Simulation summary

BiSb3Se3Te3 (space group Cm, monoclinic) by HSE06@PBE (remark: doubtful: the step to a band edge, which was taken from another method's bands, may not hold here) => calculated band gap 0.00 eV
In2AlAsN2 (space group Cm, monoclinic) by PET-MAD-S 1.6 (machine-learned potential) => shear modulus (Hill average) 45.14 GPa, Young's modulus (Hill average) 119.1 GPa, highest zone-centre vibration of the computed cell 684.1 cm⁻¹, energy of mixing from In2AlN3 and In2AlAs3 in the Cmc21 structure 187.3 meV/atom, Poisson's ratio (Hill average) 0.320, Vickers hardness (empirical estimate) 6.816 GPa
cobalt aluminide(11-20) surface (space group R-3m, rhombohedral), 5.4 Å thick film by PBEsol => net magnetic moment 0.39 μB per atom
CoNiGeSi (space group P21/m) by SevenNet-l3i5 (machine-learned potential) => lowest optical phonon at the zone centre (negative if imaginary) 112.8 cm⁻¹
W2MoS3Se3 (space group Cm, monoclinic), ultrathin sheet, 2 monolayers by PBE+D3(BJ) (remark: doubtful) => mean electron effective mass 0.82 electron masses
FeCo3S8 (space group R-3, rhombohedral) by PBEsol => density of states within about 0.4 eV of the Fermi level 0.524 states/eV per atom, spin polarisation near the Fermi level 35.53 %, largest spin moment on one atom 0.662 μB
ScGaN2 (space group P3m1), (11-20) surface, 8.4 Å film by PBEsol => ionization potential 4.40 eV
Ba2NaAgCu2O4 (space group P-1, triclinic) by MACE-MPA-0 (machine-learned potential) => volume 19.0 Å³ per atom